DFT results

## gaseous SiH2F(NsBu2), name: (di-sec-butylamino)fluorosilane
ωB97X-D3(BJ) results
zero-point vibrational energy: 7.500 eV

## porous organosilicate glass (SiCOH) with two methyl groups to three Si (modelled as Si27C18O45H54), reaction Si-CH3 + NH3 → Si-NH2 + CH4 of one molecule with one Si-CH3 bond, at one 1.84 Å bond picked for a low transition state and for a low product, with the attacked Si bonded to 3 O and 1 C, and the leaving C to 3 H and 1 Si at angles of 111°, 111° and 111° to the bond
rev-vdW-DF2 on r2SCAN+rVV10 geometries results
remark: barely checked against measurements; the glass is a bond-switching model; probably about 0.2 eV too low, to judge by coupled cluster on molecules
TS energy (relative to the isolated molecule and bare glass): 1.89 eV
reaction barrier measured from the molecule's most stable state beside the bond: 2.25 eV

## the (30-37)[1-210] symmetric tilt grain boundary in hcp Ru
r2SCAN results
remark: this method missed its lab check
grain boundary energy per unit area: 1.579 J m-2
excess volume per area, ΔV/A: 0.18 Å

## silicon (100)-(2×1) surface, dimer dangling bonds each saturated by one H, reaction Si-H* + HfCl4 → Si-HfCl3* + HCl (ligand exchange on a hydrogen-ended surface), 1.18 nm² cell
transition-state theory on HSE06-D3(BJ)//r2SCAN+rVV10 results
remark: not checked against measurements; the products lie above the transition state
log10 of the rate in s⁻¹ per unoccupied site for gas-phase reactant at 1 Torr crossing the barrier at 100 °C: -11.4
log10 of the rate in s⁻¹ per unoccupied site for gas-phase reactant at 1 Torr crossing the barrier at 200 °C: -8.6
log10 of the rate in s⁻¹ per unoccupied site for gas-phase reactant at 1 Torr crossing the barrier at 300 °C: -6.7
log10 of the rate in s⁻¹ per unoccupied site for gas-phase reactant at 1 Torr crossing the barrier at 400 °C: -5.4
log10[k(100 °C)/s⁻¹], starting from the adsorbed state: -8.4
log10[k(200 °C)/s⁻¹], starting from the adsorbed state: -3.8

## HCO(ads) on Si-terminated TiSi2(111), C54 phase
rev-vdW-DF2 results
remark: some starts fell apart, so it may be short-lived
nearest surface Si distance from adsorbate C: 1.81 Å
nearest surface Ti distance from adsorbate C: 2.27 Å
nearest surface Si distance from adsorbate O: 1.81 Å
nearest surface Ti distance from adsorbate O: 2.20 Å
adsorbate C–H bond length: 1.09 Å
adsorbate C–O bond length: 1.39 Å

## an extra Mg atom in organosilicate glass (SiCOH) with one methyl group to each Si, charge +1, Fermi level at mid-gap, mean over cells' lowest sites
PBEsol on r2SCAN geometries results
remark: not checked against measurements; the glass is a bond-switching model
E_sol (ref. bulk Mg): 1.09 eV
solution energy relative to a free Mg atom: -0.63 eV

## a-HfO2/a-In3GaZn2O8 interface with a nearby oxygen vacancy, 2.9 Å into the amorphous In3GaZn2O8 from interface 1, total charge 0, reaction: the O vacancy + H2 → 2 H on its cations
HSE06 results
remark: one path at one site in one model; the reactants have a lower arrangement; not checked against measurements
forward energy barrier: 1.18 eV
reaction energy, ΔE: -0.06 eV

## freestanding nanosheet of polar Pmn2_1-phase HfO2 with (011) faces and 5 cation layers, indexed on a 3.4 × 5.1 × 3.8 Å cell, in-plane lattice relaxed, with areas as cut, bare, faces named by its polarization as cut
r2SCAN+rVV10 results
remark: not checked against measurements; the film left that phase as it relaxed, and what it became depends on the search
⟨d_bond⟩ in cation layer 1 from the P+ face: 2.100 Å
⟨d_bond⟩ in cation layer 2 from the P+ face: 2.119 Å
⟨d_bond⟩ in cation layer 3 from the P+ face: 2.119 Å
⟨d_bond⟩ in cation layer 4 from the P+ face: 2.119 Å
⟨d_bond⟩ in cation layer 5 from the P+ face: 2.100 Å

## an isolated pair of neutral Li and Al atoms, lowest electronic state found, relative to the separate atoms
scalar-relativistic PBE0 results
remark: not checked against measurements
interaction potential at an internuclear distance of 0.6 Å: 88.57 eV
interaction potential at an internuclear distance of 0.7 Å: 53.98 eV
interaction potential at an internuclear distance of 0.8 Å: 34.31 eV
interaction potential at an internuclear distance of 0.9 Å: 22.84 eV
interaction potential at an internuclear distance of 1 Å: 15.88 eV
interaction potential at an internuclear distance of 1.1 Å: 11.44 eV

## amorphous multicomponent oxide with In, Ga and Zn cations in a mole ratio of 5:1:3, Ga atom (bonded to 4 O at 1.80 to 1.92 Å), defect-free, quenched sample 1
HSE06 on r2SCAN geometries results
remark: such values missed their lab check; a learned potential made the glass
⁷¹Ga quadrupole coupling C_Q (eQV_zz/h): -20.1 MHz

## process GeOI2(g) + e⁻ → GeOI(g) + I⁺(g) + 2e⁻
r2SCAN-D4//ωB97X-D3(BJ) results
remark: not checked against measurements
0 K thermochemical threshold energy: 12.41 eV

## a-Si3N4 with 4.3 NH2/nm² and 4.3 NH/nm², reaction [CH3O3S]* + HfCl4 → Cl* + [CH3O3S]HfCl3 at a full inhibitor layer of methanesulfonic acid (bound by MeSO3H + NH2* → CH3SO3* + NH3; 3.4 per nm²), less one molecule per cell,, 1.16 nm² cell, gas at 10 Pa
transition-state theory on r2SCAN+rVV10 results
remark: not checked against measurements; its edge-sharing tetrahedra may be unusually reactive; one patch of a glass that a learned potential made; the slab has a lower form; with estimated vibrations
log10 A (s⁻¹), reaction from the adsorbed state, 250 °C: 13.1
log10 k_fwd (k_fwd in s⁻¹, adsorbed reactant) at 250 °C: -6.7

## Σ79 (10 7 3)[-111] symmetric tilt grain boundary in bcc W
r2SCAN results
shortest tungsten-tungsten distance: 2.47 Å

## amorphous InGaZnO4, Zn atom (bonded to 4 O; to 5 O without the defect; 3.46 Å from the defect) at an O vacancy (charge +2; the missing O was bonded to 2 In and 1 Zn; nearest metals In at 2.0 Å, In at 2.1 Å, Zn at 2.8 Å, Zn at 3.5 Å and Ga at 3.6 Å)
HSE06 on r2SCAN geometries results
remark: such values missed their lab check; a learned potential made the glass; includes a lasting rearrangement of the glass
⁶⁷Zn quadrupole coupling constant (C_Q): -27.9 MHz

## amorphous multicomponent oxide with In, Ga and Zn cations in a mole ratio of 2:2:1, Ga atom (bonded to 4 O; 3.80 Å from the defect) at interstitial H (charge +1; as a hydroxyl; nearest metals In at 2.6 Å, In at 2.8 Å, In at 2.9 Å, In at 3.0 Å and Ga at 3.1 Å)
LAK on r2SCAN geometries results
remark: such values missed their lab check; a learned potential made the glass
⁷¹Ga quadrupole coupling C_Q (eQV_zz/h): 19.1 MHz

## single O2 molecule in an interstitial position in amorphous 5:1 In-Zn oxide, at a site beside a void where it rests at charge 0 as a triplet O2 molecule, with O bonded to no metal, and O bonded to no metal
r2SCAN results
remark: a learned potential made the glass; not checked against measurements, and a related check on crystals missed; one site in one model; in a larger cell the conduction band may take its electrons
(0/-2) level's depth below the conduction band minimum: -0.09 eV
(-1/-2) level's depth below the conduction band minimum: -0.11 eV